ZnSnSi2O7 [C2] | MACE-MPA-0 (machine-learned potential) | lowest optical phonon at the zone centre (negative if imaginary) 20.90 cm⁻¹
CrSi2 [P6422], -2.25% biaxial strain in the (0001) plane, other dimensions held | SevenNet-0 (machine-learned potential) | lowest optical phonon at the zone centre (negative if imaginary) 118.1 cm⁻¹
ThCN [C2/m], ε_biax = +2% in the (100) plane, all other strains zero | r2SCAN | lowest optical phonon at the zone centre (negative if imaginary) 90.58 cm⁻¹ | mean electronic relative permittivity 6.348 | long-wavelength refractive index (mean over directions) 2.520
Ge2ZrNbO6 [Pmm2] | PBEsol | lowest optical phonon at the zone centre (negative if imaginary) -158.8 cm⁻¹
KMgF3 fluoroperovskite, +0.5% equibiaxial strain in (110) | RPBE | lowest optical phonon at the zone centre (negative if imaginary) 126.7 cm⁻¹
HgBr2 [P42/nmc] | LDA | lowest optical phonon at the zone centre (negative if imaginary) 13.03 cm⁻¹
Al2NP [P3m1] | SevenNet-0 (machine-learned potential) | lowest optical phonon at the zone centre (negative if imaginary) 153.4 cm⁻¹
LiMgPtSn [F-43m] | optB88-vdW | lowest optical phonon at the zone centre (negative if imaginary) 112.7 cm⁻¹
AlCu [R-3m] | PBE | lowest optical phonon at the zone centre (negative if imaginary) 165.4 cm⁻¹
trigonal Te [P3121] | rSCAN | lowest optical phonon at the zone centre (negative if imaginary) 84.02 cm⁻¹
ordered Sc0.75In0.25N [P4/mmm] | PBEsol | lowest optical phonon at the zone centre (negative if imaginary) 120.0 cm⁻¹
BeCdZnS3 [P3m1] | PBE | lowest optical phonon at the zone centre (negative if imaginary) 48.55 cm⁻¹ | mean electronic relative permittivity 5.824 | long-wavelength refractive index (mean over directions) 2.413
marcasite-type RuSb2 [Pnnm], +2% equibiaxial strain in (001) | r2SCAN | lowest optical phonon at the zone centre (negative if imaginary) 90.48 cm⁻¹
wurtzite BeO, +3% strain along the [0001] axis, no transverse cell relaxation | PBEsol | lowest optical phonon at the zone centre (negative if imaginary) 316.1 cm⁻¹ | mean electronic relative permittivity 3.138; vs lab value: unstrained BeO (wurtzite, P63mc): electronic permittivity = 3
BC8 Si | PET-OMAD-S (machine-learned potential) | lowest optical phonon at the zone centre (negative if imaginary) 112.7 cm⁻¹
NiAs-type PtSb | r2SCAN | lowest optical phonon at the zone centre (negative if imaginary) 50.42 cm⁻¹